AgInSb (space group Ima2) was studied in HSE06 (remark: doubtful: the k-mesh, or the interpolation on it, may be too coarse), where its density of states within about 0.4 eV of the Fermi level equals 0.352 states/eV per atom.
Within HSE06, Ta4Ti (space group R-3m) (under biaxial strain of -1.2% in the (0001) plane) is found to have a lowest optical phonon at the zone centre (negative if imaginary) of 79.33 cm⁻¹.
S4TiZr (space group Imma) was studied in r2SCAN, where its bulk modulus equals 49 GPa.
Within HSE06+BSE, LiCd2AlO4 (space group I-42m) (on the lattice of LiZn2AlO4) is found to have a refractive index at 589 nm with excitons of 2.099.
Within rSCAN, MgPtRhSc (space group F-43m) (remark: doubtful: the average over energy may be far from the value at the Fermi level itself, and can even change the other way) is found to have a density of states within about 0.2 eV of the Fermi level of 0.458 states/eV per atom.
Within r2SCAN+rVV10, NaAl2S3I (space group Cm) (-0.75% biaxial strain in the (001) plane) is found to have an energy relative to the unstrained cell of 0.659 meV/atom and a mean in-plane stress, positive in tension of -0.549 GPa.
Within LDA, HfSnSe2Te2 (space group P-3m1) (-2.4% uniaxial strain along [0001]) is found to have a density of states within about 0.2 eV of the Fermi level of 0.186 states/eV per atom.
Within HSE06, Mn4Pd3Pt (space group I4/mmm) (uniaxial strain ε = -2.4% along [100]) is found to have a density of states within about 0.4 eV of the Fermi level of 0.257 states/eV per atom, a largest spin moment on one atom of 4.471 μB, an energy relative to the unstrained cell of 3.663 meV/atom and a uniaxial stress, positive in tension of -3.238 GPa.
CuGaNi2 (space group P4/mmm) (in the unit cell of Pt2CuGa) was studied in PBEsol, where its net magnetic moment equals 0.00 μB/atom.
CRu3Zr (space group Pm-3m) was studied in SOGGA, where its density of states within about 0.2 eV of the Fermi level equals 0.286 states/eV per atom.
Ag3Hf2Rh (space group P4mm) was studied in PBEsol (remark: without LO-TO splitting), where its highest zone-center phonon frequency equals 178 cm-1.
Within PET-OMAD-S (machine-learned potential), Cu2TaTi (space group Pmmm) is found to have a formation energy of 0.01 eV/atom.
Within LDA, cesium borohydride (space group F-43m) is found to have a formation energy of -0.48 eV/atom. As measured, CsBH4 (Fm-3m) has a formation enthalpy of -264 kJ/mol (298 K).
HgRbS2Tl (space group P2/c) was studied in r2SCAN, where its mean distance from Rb to its 8 nearest neighbours equals 3.633 Å.
Cd3Mg2S4Te (space group R3m) was studied in r2SCAN, where its hole mass (harmonic mean over directions) equals 0.492 m_e.
Within r2SCAN, Cs2CaCl2I2 (space group I4/mmm) (-1.5% uniaxial strain along [100]) is found to have a static dielectric constant of 6.0.
AuNiO2 (space group R-3m) was studied in LDA, where its net magnetic moment equals 0.15 μB/atom.
CuNb (space group P4/mmm) was studied in LDA, where its calculated band gap equals 0.00 eV.
InN2SiZr4 (space group P-6m2) was studied in vdW-DF3-opt2, where its formation energy equals -1.25 eV/atom.
A15 Nb3Si (space group Pm-3n) was studied in optB88-vdW, where its density of states within about 0.4 eV of the Fermi level equals 1.125 states/eV per atom.
BaN2Ti (space group P4/nmm) was studied in PBEsol, where its calculated smallest direct gap equals 0.748 eV.
Within r2SCAN+D3(BJ)-ATM, InGa4Sb5 (space group Imm2) is found to have a calculated band gap of 0.32 eV.
Within PBEsol, Cd2Pb3SeTe4 (space group R-3m) is found to have a volume of 29.7 Å³/atom.
Ag4Al3 (space group Immm) was studied in vdW-DF-cx, where its density of states within about 0.2 eV of the Fermi level equals 0.266 states/eV per atom.